Q: What does HSE06 on r2SCAN geometries give for an O atom (bonded to 2 In and 2 Zn; 3.65 Å from the defect) at interstitial H (charge -1; as H on metal; nearest metals Zn at 1.7 Å, Zn at 1.8 Å, In at 2.9 Å, Zn at 3.0 Å and Zn at 3.2 Å) in amorphous In-Zn oxide (In:Zn = 1:2) (remark: such values missed their lab check; a learned potential made the glass; usually not the lowest form at this charge)?
A: The electric quadrupole coupling constant C_Q of the O-17 nucleus is 1.68 MHz.

Task: estimate the DD-r2SCAN result for Al on Si's site next to O on C's site in 3C-SiC (F-43m) (in its lowest form at each charge) (remark: not checked against measurements).
Answer: relaxation volume ΔV<sub>rel</sub> of the +1 charge state, Fermi energy at the valence band edge 0.9 Å3, relaxation volume in charge state +1 with the Fermi level at the conduction band minimum 0.6 Å3, formation energy shift per percent of tensile biaxial (001) strain, q = +1, at E<sub>F</sub> = E<sub>V</sub> -17 meV/%, dE_f/dε for uniaxial stress ∥ [110] (ε > 0 in tension, q = +1, E<sub>F</sub> = E<sub>VBM</sub>, min. over orientations) -11 meV/% and upper limit over orientations of the formation energy vs. tensile strain slope, uniaxial stress along [110], charge +1, Fermi energy at the valence band edge -7 meV/%

Task: estimate the PBEsol ΔSCF on r2SCAN+rVV10 geometries result for a C atom (bonded to 3 H and O) of intact adsorbed MeOH on chlorine-terminated monoclinic HfO<sub>2</sub>(-111) (2.3 terminal Cl/nm², 6.9 bridging Cl/nm²) (coverage = 0.76/nm2) (remark: its lab check passed, but had no case like this).
Answer: BE(C 1s) relative to E<sub>vac</sub> of the surface prior to adsorption (single-line experimental calibration) 292.20 eV

Task: estimate the r²SCAN result for the (0001) surface of hexagonal beryllium oxide (BeO) (P6<sub>3</sub>mc) (wurtzite-type slab 21.9 Å thick, stepped surface with cell edges of 5.39 and 5.39 Å enclosing 60°, for the beryllium atom 0.11 Å deeper than the top atom of one face) (remark: may depend on the slab's thickness).
Answer: partial charge from Bader analysis 1.73 e and d<sub>min</sub>(Be-O) 1.547 Å

Q: What does r2SCAN ΔSCF on r2SCAN+rVV10 geometries give for a surface Ni atom (bonded to 4 Si, and to 2 C of the adsorbate; 0.1 Å above the adsorbate-free surface's top heavy atom) beside intact adsorbed CoCp2 on clean NiSi(010) surface (indexed in Pnma with b as the shortest axis) (coverage = 0.89/nm2) (remark: its lab check passed, but had no case like this; the thin slab distorts; the surface is metastable, as it has a lower form; partly dissociated, with a bond stretched by over 18%; its calibration, in a metal, may not carry over; a bond of the surface opens)?
A: The Ni 2p3/2 BE (vs. E<sub>F</sub>, one-point calibration to experiment) is 852.97 eV.

Q: What does r2SCAN-D4/SMD//B3LYP-D4 give for In-N bond breaking by F⁻(aq) in InN modeled as an InF<sub>2</sub>(H<sub>2</sub>O)-NHIn(OH)<sub>2</sub>(H<sub>2</sub>O) cluster (explicit solvation by 3 further H2O, 1 mol dm⁻³ etchant, mechanism in which the metal first coordinates the new ligand) (remark: this method missed its lab check; the change with temperature is unreliable; the metal has fewer neighbors than in many solids, so may react far more easily than its film; the metal may hold too few waters; ωB97M-V's barriers on metals are below measured ones; forms with a further bridge, which can be much lower, were left out)?
A: The per-bond log10 TST rate (rate in s⁻¹) for 1 M etchant at T = 80 °C is 1.8.

Task: estimate the r2SCAN+rVV10 result for the reaction Ga(C2H5)3(g) → Ga(C2H5)2* + C2H5* (dissociative adsorption) at the two atoms of one dimer (bare Ge and bare Ge) on otherwise H-covered Ge(001)-2×1 (2.56 nm² cell).
Answer: d(Ga–Ge) at the TS (bond formed) 2.93 Å, d(C–Ge) at the TS (bond formed) 3.22 Å, transition-state interatomic distance of the Ga–C bond broken in the reaction 2.06 Å and lower bound on the imaginary vibrational wavenumber of the transition state 92 cm⁻¹

Task: estimate the PBEsol on HSE06 geometries result for an N vacancy (charge +3; 1.3 Å into the GaN from the interface at the Ga face (0001) of GaN; nearest its centre are O at 0.2 Å, Ga at 1.8 Å and Ga at 2.0 Å) in a stack of slab of GaN with SiO<sub>2</sub>-covered polar faces (remark: atoms' shifts narrowly missed their lab check; one small model of the interface; includes a wider rearrangement of the stack; atoms move off their sites).
Answer: defect-induced N 1s XPS binding energy shift in the initial-state approximation for the one atom of the lower-valued of 2 types located 3.3 Å from the center of the defect 0.87 eV, defect-induced N 1s XPS binding energy shift in the initial-state approximation for the one atom of the higher-valued of 2 types located 3.3 Å from the center of the defect 1.21 eV and initial-state Ga 2p XPS shift produced by the defect at a single atomic site 3.6 Å from its center 1.52 eV

Task: estimate the HSE result for an O vacancy with added H near the interface of amorphous HfO2 on amorphous InGaZnO4 (2.0 Å into the amorphous InGaZnO4 from interface 2) (remark: one site in one model; a metastable level; the glass itself may hold the carrier; the passivant doesn't stay bonded at the defect; its depth differs with its charge; this method missed its lab check).
Answer: (+2/+1) charge transition level above the VBM of amorphous InGaZnO<sub>4</sub> 2.22 eV

Task: estimate the RPBE result for O at the Σ3 (112)[1-10] twin (coherent, symmetric tilt) in bcc W (solute coverage of 1.36 nm⁻²) (remark: the same calculation in r2SCAN missed its lab check).
Answer: lowest segregation energy E<sub>seg</sub>,min with respect to the most stable solute site in bulk W (negative if bound) -1.53 eV

Task: estimate the RPBE//r2SCAN+rVV10 result for the reaction 1/2 H2(g) → H(surface) on bare Nb(110) following hydrogen adsorption, 19.6 × 10¹⁴ cm⁻² H added (in-plane supercell area: 0.92 nm2) (remark: r2SCAN+rVV10 missed its lab check).
Answer: mean ΔE<sub>rxn</sub> from zero up to this coverage -0.63 eV and average reaction energy from 13.0 per nm² to this coverage -0.29 eV

Task: estimate the r2SCAN on HSE06 geometries result for antisite In on the P sublattice (In<sub>P</sub>) in ZB indium phosphide (charge +1, spin 3/2, about Td symmetry, nucleus: P with 4 In at 2.55 to 2.56 Å, 8.38 Å from the atom with the most spin, mean of 12 alike).
Answer: integrated spin magnetization in the atom's Voronoi volume 0.017 electrons